{"compound": "TiV2", "space_group": "P63/mmc", "system": "(10-10) surface, 13.0 Å film", "method": "r2SCAN+D3(BJ)", "surface energy per unit area [J/m²]": 2.63}